Calculations on AlCu3S4 in Pmn21 with r2SCAN+rVV10 yield a net spin moment of 0.00 μB/atom.